Crystal, Space group, Case, Theory, Remark, Relative enthalpy ΔH (vs. fluorite phase) [meV/atom]
titanium dioxide, #137, external pressure of 6 GPa, DFT (PBEsol), doubtful: it includes the strain energy of another functional's geometry, -115.1
orthorhombic calcium fluoride, -, external pressure of 2.5 GPa, PBEsol+D3(BJ), -, 5.810